DFT results

| crystal | space group | case | method | remark | result |
|---|---|---|---|---|---|
| AlSc2N3 | #63 | (001) face, 6.5 Å film | LAK | - | electron affinity (EA) 2.36 eV |
| BeGeAs2 | I-42d | - | GW (G₀W₀@PBE) | - | calculated band gap 1.15 eV |
| CdP2 | #33 | neutral native phosphorus interstitial, 24-atom cell | AM05 | doubtful | net magnetic moment of the simulation cell (spin only) 0.333 μB; largest atomic spin magnetic moment 0.047 μB |
| tetragonal Ni2BaAs2 | #139 | (100) face, 4.2 Å film | DFT-PBEsol | - | workfunction 4.31 eV |
| VNbN2 | #51 | neutral nitrogen-site vacancy (next to 2 Nb and 4 V), 32-atom cell | DFT-PBEsol | - | electronic density of states near the Fermi level (within about 0.4 eV) 0.465 states/eV per atom |
| SnSrP | - | thin film exposing the (100) face, about 9 Å thick (on the ordered crystal's own axes), with Cd for the outermost Sn | r2SCAN+rVV10 | - | workfunction 3.75 eV |
| PtZrSe2Te2 | #6 | freestanding sheet, 1 layer | r2SCAN+rVV10 | - | calculated band gap 0.26 eV |
| Fe2Co3Al | P4/mmm | (110) surface, 8.1 Å film | DFT-PBE | - | mean nearest-neighbor separation 2.406 Å; film thickness (nucleus to nucleus) 6.341 Å; closest atom–atom distance 2.361 Å |
| Al3GaO6 | #146 | neutral oxygen-site vacancy (site 2 of 2), 40-atom cell | DFT (r2SCAN) | - | average outward movement of the atoms coordinating the defect site -0.069 Å; largest host-atom relaxation distance 0.516 Å |
| NiPt2Fe | #123 | - | rSCAN | - | electronic density of states near the Fermi level (within about 0.4 eV) 0.906 states/eV per atom; electron spin polarization in an energy window around E_F -61.45 %; largest atomic spin magnetic moment 3.247 μB |
| BiSbS3 | #160 | freestanding sheet, 2 layers | r2SCAN+rVV10 | doubtful | electron affinity (EA) 5.13 eV |
| orthorhombic PtGe | - | - | DFT-PBE | - | electronic density of states near the Fermi level (within about 0.2 eV) 0.269 states/eV per atom |